DFT results

r²SCAN gives a neutral Ir vacancy (site 2 of 3) in Ti4Ir3 (P-1) (28-atom cell) a density of states within about 0.4 eV of the Fermi energy of 0.733 states/eV per atom.
OFR2 predicts that palladium incorporated on the cobalt sublattice in rhombohedral Nb$_2$Fe$_3$Co (R$\bar{3}$m) (1-in-4 replacement) has a density of states within about 0.4 eV of the Fermi energy of 1.326 states/eV per atom, a spin polarization near E$_F$ of -1.70 %, a net spin magnetic moment per cell of 20.02 Bohr magnetons and a maximum atom-resolved spin moment of 1.845 Bohr magnetons.
HSE06 predicts that trigonal La$_{10}$ZnAgPb$_6$ (P$\bar{3}$1m) has a density of states within about 0.4 eV of the Fermi energy of 0.794 states/eV per atom, a Hill shear modulus of 24.35 GPa, an E$_{VRH}$ of 62.59 GPa, a max. Γ phonon freq. (computed cell) of 122.8 cm-1, a Poisson's ratio (Hill) of 0.285 and an aggregate compressional wave velocity V$_P$ of 3.191 km/s.
HSE06 predicts that zinc incorporated on the niobium sublattice in CrB-type NbB (Cmcm) (1-in-14 replacement) has a density of states within about 0.4 eV of the Fermi energy of 0.214 states/eV per atom.
HSE06 gives a neutral vacant molybdenum site (6-fold site) in monoclinic Mo$_9$NiSi$_6$ (C2) (32 atoms per supercell) a density of states within about 0.4 eV of the Fermi energy of 0.387 states/eV per atom.
HSE06 gives a neutral boron interstitial defect in trigonal Rh$_2$Pd (P$\bar{3}$m1) (27 atoms per supercell) a density of states within about 0.4 eV of the Fermi energy of 1.015 states/eV per atom.
r²SCAN gives Al substituting for Ni (8-fold site) in Ni5Si3 (P63/mcm) (1 in 20) a density of states within about 0.4 eV of the Fermi energy of 0.332 states/eV per atom.
PBEsol predicts that a neutral vacant silver site (site 2 of 2) in rhombohedral Ag$_4$GeSb$_3$Te$_8$ (R$\bar{3}$m) (32 atoms per supercell) has a density of states within about 0.4 eV of the Fermi energy of 0.347 states/eV per atom.